Calculated properties

Crystal, Space group, Functional, Mean distance from Pt to its 3 nearest neighbours [Å]
Ga4La3PdPt3, Imm2, PBEsol, 2.523